Calculated properties

At the PBEsol level, Ga2 O7 Zn4 (space group P63/mmc) (+0.75% uniaxial strain parallel to [11-20]) shows an effective mass of electrons of 0.17 m_0.
At the optB86b-vdW level, SnGeS3Se (space group P1) (-1.5% biaxial strain in the (001) plane) shows an effective mass of electrons of 0.33 m_0.